Simulation summary

formula  space group  method  result  experimental value
Ni2FeO2(BO3) ludwigite  -  HSE06 hybrid DFT  sizes of the largest moments within atomic spheres (Fe) 4.01 μB; sizes of the largest moments within atomic spheres (Ni) 1.72 μB; sizes of the largest moments within atomic spheres (O) 0.25 μB  -
RbAc2IrO6(O2)  P2/m  HSE06 hybrid DFT  sizes of the largest moments within atomic spheres (Ir) 0.75 μB; sizes of the largest moments within atomic spheres (O) 0.30 μB  -
Y3Mn2Sb3O14  R-3m  HSE06 hybrid DFT  sizes of the largest moments within atomic spheres (Mn) 4.26 μB  -
Ba6Bi4O  P4/mnc  HSE06 hybrid DFT  sizes of the largest moments within atomic spheres (Bi) 0.19 μB  -
RbMn3FeO8  Cm  HSE06 hybrid DFT  sizes of the largest moments within atomic spheres (Fe) 3.98 μB; sizes of the largest moments within atomic spheres (Mn) 2.63 μB; sizes of the largest moments within atomic spheres (O) 0.23 μB  -
BaHg2F8  C2  HSE06 hybrid DFT  sizes of the largest moments within atomic spheres (Hg) 0.35 μB; sizes of the largest moments within atomic spheres (F) 0.19 μB  -
Cs2KMgF6  Fm-3m  HSE06 hybrid DFT  sizes of the largest moments within atomic spheres (F) 0.17 μB  -
KIrV2O8  C2/m  HSE06 hybrid DFT  sizes of the largest moments within atomic spheres (Ir) 0.89 μB; sizes of the largest moments within atomic spheres (O) 0.11 μB  -
Ca2CrMoO6  P21/c  HSE06 hybrid DFT  sizes of the largest moments within atomic spheres (Cr) 2.40 μB; sizes of the largest moments within atomic spheres (Mo) 0.51 μB  -
ZnFe2O4  R3m  HSE06 hybrid DFT  sizes of the largest moments within atomic spheres (Fe) 4.01 μB; sizes of the largest moments within atomic spheres (O) 0.33 μB  ZnFe2O4 (spinel, Fd-3m): ordered moment 4 μB (for Fe, extrapolated to 0 K)
Ac4Cu3MnO12  Im-3m  HSE06 hybrid DFT  sizes of the largest moments within atomic spheres (Mn) 2.86 μB; sizes of the largest moments within atomic spheres (Cu) 0.92 μB; sizes of the largest moments within atomic spheres (O) 0.12 μB  -
Rb2MgMnBr6  R-3m  HSE06 hybrid DFT  sizes of the largest moments within atomic spheres (Mn) 4.54 μB  -